Calculated properties

| Formula | Symmetry | experiment | Functional | Remark | E_form [eV/atom] |
|---|---|---|---|---|---|
| rock-salt InN | Fm-3m, #225 | InN (P63mc): formation enthalpy = -4.2 kcal/mol (298 K) | revPBE+D3(BJ) | doubtful: it includes the strain energy of another functional's geometry | 0.17 |